DFT results

We ran PBEsol ΔSCF on r²SCAN+rVV10 geometries on a Sn atom (in C8H26N4Sn; bonded to 4 N, and to Ge of the surface) of reacted Sn(NMe2)4 (turned into C8H26N4Sn (with H2 from the slab, on Ge)) on Si0.5Ge0.5(100) with all dimers as OH–Si–Ge–H, alternating in orientation along the row (adsorbate coverage of 0.82 per nm²) (remark: its lab check passed, but had no case like this; one random arrangement of the alloy; its calibration, in a metal, may not carry over; other products may be lower) and found that its core-level Sn 3d5/2 binding energy (from the vacuum level of the adsorbate-free surface, calibrated to one measured line) is 490.45 eV.